Computed values

Crystal; Symmetry; Functional; Remark; Formation energy [eV/atom]
CdSrCa3O5; Cm, #8; r2SCAN meta-GGA; -; -2.79
ZrFeP; Pnma, #62; DFT (PBEsol); -; -1.20
NiCu2Al; P4/mmm; AM05; doubtful: it includes the strain energy of another functional's geometry; -0.30
La2YIrO7; Ama2, #40; r2SCAN meta-GGA; -; -2.89